First-principles data

LDA gives the (001) surface of ZrSnO4 [C2/c] (5.7 Å film) an ionization energy of 6.00 eV. r2SCAN+D3(BJ) predicts that a two-dimensional (2D) nanosheet of F2 O6 P2 Te1 [P-3] (1-layer) has an ionization energy of 7.60 eV. PBEsol predicts that the (100) surface of Ag1 Cl1 [P42/mnm] (slab thickness = 3.5 Å) has an ionization energy of 5.55 eV. Measurements on Ag1 Cl1 (Fm-3m) find an ionisation energy of 6 eV (photoemission threshold). HSE06 gives the (11-20) surface of K1 O2 Sc1 [P63/mmc] (slab thickness = 8.0 Å) an ionization energy of 4.06 eV.